First-principles data

Ruddlesden-Popper phase Sr₄Hf₃O₁₀, film with -2% biaxial strain in the (001) plane, P21/c symmetry, ideal Ruddlesden-Popper frame with a ≤ b, single-domain state at constant strain and 0 K by r²SCAN+rVV10 with PBEsol's Born charges and ε∞ (remark: not checked against measurements; the Ruddlesden-Popper cell can't hold tilts that may lower it) -> cross-plane relative permittivity ε_r from the D–E chord between ±1 MV/cm 18.4, out-of-plane ΔP at 1 MV/cm 1.54 μC cm⁻², out-of-plane W_st at 1 MV/cm 0.77 J/cm³
NaTaO₃ in its perovskite form, film orientation: (110), biaxial strain: 0%, space group: P1̄, axes: pseudocubic with a ≤ b, single domain, fixed strain, 0 K by r²SCAN+rVV10 with PBEsol's Born charges and ε∞ (remark: this method missed its lab check; the soft mode is very sensitive to the pseudopotentials) -> cross-plane relative permittivity ε_r from the D–E chord between ±1 MV/cm 117, out-of-plane ΔP at 1 MV/cm 10.28 μC cm⁻², out-of-plane W_st at 1 MV/cm 4.85 J/cm³
rock-salt MgO with 2 Ga for Mg and 1 Mg vacancy in 16 formula units, lowest arrangement found, stress-free, space group I4/mmm, pseudocubic axes a ≤ b ≤ c, single domain at 0 K and fixed strain by DFT (LDA) (remark: not checked against measurements; r2SCAN+rVV10 misses the rise in permittivity seen in real (Be,Mg)O films) -> c-axis large-signal dielectric constant κ for a ±1 MV/cm field swing 13.9, ΔP_c at 1 MV/cm 1.14 μC cm⁻², dielectric energy density at an applied field of 1 MV/cm in the c direction 0.57 J/cm³
Ruddlesden-Popper phase Ca₄Ti₃O₁₀, (001) film at +2% biaxial strain, space group Pc, the ideal Ruddlesden-Popper cell's axes a ≤ b, single domain at 0 K and fixed strain by r²SCAN+rVV10 with PBEsol's Born charges and ε∞ (remark: this method missed its lab check; the Ruddlesden-Popper cell can't hold tilts that may lower it; the cell is polar, so this may be a frozen ferroelectric's response) -> cross-plane relative permittivity ε_r from the D–E chord between ±1 MV/cm 29.3, field-induced polarization perpendicular to the film at 1 MV/cm, for the stiffer field polarity 2.50 μC cm⁻², volumetric energy storage density (ESD) at 1 MV/cm across the film thickness in the stiffer bias polarity 1.25 J/cm³
(La, Li) co-doped rutile TiO₂ (2 Ti-site La and 2 interstitial Li in 8 f.u.), energetically most favorable arrangement found, no external stress, P1 space group, axes of the rutile parent cell with a ≤ b, single-domain fixed-cell response at 0 K by DFT-PBEsol (remark: the same calculation in r2SCAN+rVV10 missed its lab check; the rutile cell is partly reconstructed; undoped rutile TiO2 comes out much too soft) -> large-signal permittivity along a over ±1 MV/cm 23.0, a-axis polarisation induced by a field of 1 MV/cm in the less polarisable sense 1.95 μC cm⁻², energy stored per unit volume at 1 MV/cm along a, in the less easily polarised sense 0.97 J/cm³, field-induced polarization along a at 1 MV/cm (softer sense) 1.95 μC cm⁻², dielectric energy density under 1 MV/cm applied in the more polarizable sense along a 0.98 J/cm³
perovskite (BaZrO₃)_8 cell with 1 O missing and Ga occupying 2 of the Zr positions, lowest-total-energy arrangement found, relaxed lattice and positions, Amm2, c ≥ b ≥ a pseudocubic, uniform single domain at 0 K, cell held fixed by DFT-PBEsol (remark: not checked against measurements) -> c-axis large-signal dielectric constant κ for a ±1 MV/cm field swing 51.1, ΔP_c at 1 MV/cm 4.44 μC cm⁻², dielectric energy density at an applied field of 1 MV/cm in the c direction 2.20 J/cm³
Ruddlesden-Popper Sr₅Ti₄O₁₃ with 1 Sr replaced by K and 1 Ti replaced by Ta per 2 formula units, lowest-energy arrangement found, stress-free relaxation, SG C2, a ≤ b per the ideal Ruddlesden-Popper cell, single domain at 0 K with strain fixed by DFT (LDA) (remark: the same calculation in r2SCAN+rVV10 missed its lab check; the cell is polar, so this may be a frozen ferroelectric's response) -> b-axis relative permittivity between −1 and +1 MV/cm 107, field-induced polarization along b at 1 MV/cm 9.42 μC cm⁻², stored energy density U under an electric field of 1 MV/cm along b 4.29 J/cm³